Formula & Space group & System & Method & Remark & Result \\
\hline
TiSi & Pnma & dissolved Cd, rich limits set by the pure elements or spontaneous vacancies, ignoring other compounds & RPBE on r2SCAN geometries & the same calculation in r2SCAN missed its lab check; this route is in doubt & equilibrium Ea for Si-vacancy-assisted diffusion from the ground-state site, Ti-rich 3.85 eV; activation energy for Si-vacancy-mediated diffusion at equilibrium under Si-rich conditions, referenced to the most stable site 5.70 eV \\
RuSi (ruthenium monosilicide) & #221 & Na impurity, chemical-potential range limited by precipitation of the pure elements or by vacancies forming spontaneously, without other compounds as competing phases & DFT (r2SCAN) & this method missed its lab check; may not be converged with the cell's size; this route is in doubt & equilibrium Ea for Si-vacancy-assisted diffusion from the ground-state site, Ru-rich 2.76 eV; activation energy for Si-vacancy-mediated diffusion at equilibrium under Si-rich conditions, referenced to the most stable site 3.03 eV \\